First-principles data

compound & space group & case & functional & IP [eV] & expt. \\
\hline
HNiOCl(11-20) & P63mc, hexagonal & 6.6 Å film & DFT-HSE06 & 7.85 & - \\
Cr2TeO6(001) & P42/mnm, tetragonal & 18.3 Å film & DFT-r2SCAN & 7.33 & - \\
YClBr2 & C2/m, monoclinic & two-dimensional crystal, 2 layers & r2SCAN+D3(BJ) & 7.87 & - \\
GaTaO4 & I41md & (100) surface, 9.8 Å film & DFT-HSE06 & 8.41 & - \\
Ga2S3 & Cmc21 & sheet, 1 layer & r2SCAN+D3(BJ) & 6.93 & - \\
KTlSe2 & I4/mcm & (101) surface, 13.2 Å film & HSE12s+SOC & 5.46 & - \\
CdZn4O5 & I-4 & (100) surface, 7.3 Å film & DFT-PBEsol & 6.00 & - \\
MgCN2 & - & (11-20) film, about 8 Å thick & DFT (LDA) & 5.57 & - \\
CuSbS2(001) & C2/c, monoclinic & 10.6 Å film & DFT (LDA) & 5.08 & CuSbS2 (Pnma): ionisation energy 4.98 eV (XPS) \\
Mg2Zn2Se3Te & Cm & (010) surface, 4.2 Å film & DFT-PBEsol & 5.93 & - \\
HfSe(100) & I41md, tetragonal & 10.6 Å film & r2SCAN+rVV10 & 4.22 & - \\
Mn3PtS8 & R-3m, rhombohedral & two-dimensional crystal, 1 layer & DFT-r2SCAN & 6.19 & - \\
KHfO3(010) & C2/c, monoclinic & 11.4 Å film & rMS-RPBEl & 1.85 & - \\
BaAg2SiSe2Te2(100) & C2, monoclinic & 3.7 Å film & DFT-r2SCAN & 5.48 & - \\
HfZrSn2S8 & - & (100) film, about 12 Å thick, with Te for the outermost S & DFT-HSE06 & 5.67 & - \\
CdSnAsSb(010) & Cc, monoclinic & 13.4 Å film & r2SCAN+D3(BJ)-ATM & 4.97 & - \\